Computed values

Q: What does DFT-PBE give for a sheet of InTe?
A: The electron affinity is 4.1 eV.

Task: estimate the DFT (LDA) result for Ge$_{2}$C [P$\bar{3}$m1, #164].
Answer: theoretical band gap 0.0 eV

Task: estimate the DFT-PBEsol result for AgCd$_{2}$AlTe$_{4}$ [P1, #1].
Answer: formation energy -0.3 eV per atom

Q: What does DFT (LDA) give for CdSiTe$_{2}$ [P$\bar{6}$m2, #187]?
A: The elastic constant C44 is 13.23 GPa.

Task: estimate the rev-vdW-DF2 result for Ta2Si4C5Ge [P3m1].
Answer: density of states within about 0.4 eV of the Fermi level 0.327 states/eV per atom

Task: estimate the DFT-PBEsol result for MoHfS$_{4}$ [Cmmm, #65].
Answer: volume 20 Å³ per atom

Task: estimate the DFT-PBE result for Cd2InGaO5 [P63/mmc] (-0.8% biaxial strain in the (10-10) plane).
Answer: theoretical band gap 0.3 eV

Task: estimate the MACE-MPA-0 (machine-learned potential) result for LiSbSe$_{2}$ [P3m1, #156] (remark: without LO-TO splitting).
Answer: highest zone-center phonon frequency 202 cm⁻¹

Q: What does DFT-PBEsol give for Ni$_{2}$V$_{2}$N [P4/mmm, #123] (remark: without LO-TO splitting)?
A: The highest zone-center phonon frequency is 707 cm⁻¹.

Task: estimate the B3PW91 result for Ge$_{2}$Si [C2/m, #12] ((001) biaxial strain, ε = +1%).
Answer: theoretical smallest direct gap 1.885 eV

Task: estimate the GW (G0W0@PBEsol) result for CSi$_{2}$O$_{6}$ [C2, #5].
Answer: theoretical smallest direct gap 9.024 eV

Task: estimate the PBE+D3(BJ) result for Bi$_{4}$Te$_{2}$Se [R$\bar{3}$m, #166].
Answer: formation energy -0.2 eV per atom

Q: What does rSCAN give for PbTi$_{2}$SnO$_{6}$ [P4/mmm, #123]?
A: The theoretical smallest direct gap is 1.550 eV.

Q: What does DFT-PBE give for CaRh$_{2}$O$_{4}$ [Fd$\bar{3}$m, #227] (+1.5% shear, axes [001] and [110])?
A: The mean distance to the nearest neighbour is 2.098 Å, the shortest distance from O to its first shell of neighbours is 2.074 Å and the longest distance from O to its first shell of neighbours is 2.244 Å.

Q: What does PET-OMat-S (machine-learned potential) give for MnFePd6 [P4/mmm] (-1.5% biaxial strain in the (001) plane)?
A: The energy relative to the unstrained cell is 3.707 meV/atom and the mean in-plane stress, positive in tension is -2.767 GPa.

Q: What does BLYP give for InGa$_{3}$P$_{2}$As$_{2}$ [Pmm2, #25] ((001) biaxial strain, ε = -0.5%)?
A: The mean electron effective mass is 0.05 electron masses.